Calculations on Ga replacing Si (site 6 of 6) in Si3C4 (Imm2) (16.7% Ga-doped) with GFN1-xTB (tight binding) yield a N(E) within ~0.4 eV of EF of 0.111 states/eV per atom.